With r²SCAN, we obtain for orthorhombic WMoIr2Co4 (Amm2, No. 38) (under biaxial strain of -0.5% in the (001) plane) a density of states within about 0.2 eV of the Fermi level of 0.513 states/eV per atom, a spin polarisation near the Fermi level of 15.68 % and a largest spin moment on one atom of 1.157 μB.
Calculations on infinite-layer YNiO2 with optPBE-vdW yield a density of states within about 0.2 eV of the Fermi level of 0.335 states/eV per atom, a mean Fermi velocity of 4.670 10⁵ m/s and a spin polarisation near the Fermi level of -10.41 %.
With r2SCAN-L, we obtain for cubic Te (Pm-3m, No. 221) (under 1.5 GPa pressure) a density of states within about 0.2 eV of the Fermi level of 0.567 states/eV per atom and a mean Fermi velocity of 15.45 10⁵ m/s.
Calculations on CuFeBi (P4/nmm) (+0.8% uniaxial strain along [001]) with LDA yield a density of states within about 0.2 eV of the Fermi level of 0.502 states/eV per atom, a spin polarisation near the Fermi level of -15.85 %, a largest spin moment on one atom of 2.324 μB, an orbital moment of the most magnetic element of 0.120 μB, an energy relative to the unstrained cell of 0.235 meV/atom and a uniaxial stress, positive in tension of 0.624 GPa.